| crystal | symmetry | method | result |
|---|---|---|---|
| LiScNiSi | F-43m | DFT-r2SCAN | energy above the hull (EAH) 26 meV atom⁻¹; cohesive energy per atom 4.39 eV per atom; ρ 4.40 g/cm3 |
| Cl2 O2 Pb2 Zn1 | C2/m | r2SCAN+rVV10 shifted to the HSE06 gap | n∞ 2.17; clamped-ion dielectric permittivity ε(∞) 4.72; refractive index n (λ = 589 nm) 2.25; zero-frequency electronic birefringence Δn(0) 0.057; refractive-index anisotropy at 589 nm 0.066; Abbe coefficient 21 |